Compound & Case & Functional & Calculated minimum direct band gap [eV] & measured \\
\hline
zincblende CdTe & lattice parameters and atomic positions from r2SCAN+rVV10 & HSE06 & 1.57 & band gap = 1.5 eV (zinc blende) \\